Calculated properties

Crystal & System & Method & Remark & Result \\
\hline
asymmetric Σ17 GB (1 $\bar{5}$ 5)∥($\bar{7}$ $\bar{1}$ 1) in bcc Mo, θ = 61.9°, with O on an interstitial site & ML-potential energy ranking 26 of 60 (1 = lowest energy), solute loading 0.71 atoms per nm² & r²SCAN + Landauer transport & this method missed its lab check on pure metals' clean boundaries & excess specific resistance relative to the clean boundary 0.073 fΩ m²; areal resistance 1.03 fΩ m²; mean electron reflectivity seen from the (1 $\bar{5}$ 5) grain 54.0 %; mean electron reflectivity seen from the ($\bar{7}$ $\bar{1}$ 1) grain 56.5 %; area-normalised Landauer conductance, G/A 0.5385 ×10¹⁵ S/m² \\
Cu at the (11-22)[1-100] symmetric tilt grain boundary in hcp Ru & substituting for Ru, 4.23 solute atoms per nm² & LAK + Landauer transport & the same calculation in r2SCAN missed its lab check on pure metals' clean boundaries; may not be converged & excess specific resistance relative to the clean boundary 0.197 fΩ m²; areal resistance 0.590 fΩ m²; electron reflection coefficient R (mean) 49.8 %; area-normalised Landauer conductance, G/A 0.8442 ×10¹⁵ S/m² \\
Al-decorated Σ9 (221)[1$\bar{1}$0] symmetric tilt grain boundary in fcc Cu & substitutional solute on the Cu site, 5.21 atoms nm⁻² & LAK + Landauer transport & the same calculation in r2SCAN missed its lab check on pure metals' clean boundaries; the solute hardly binds there; the solute's site lies off the boundary plane; may not be converged & excess specific resistance relative to the clean boundary 0.077 fΩ m²; areal resistance 0.331 fΩ m²; electron reflection coefficient R (mean) 27.4 %; area-normalised Landauer conductance, G/A 0.8261 ×10¹⁵ S/m² \\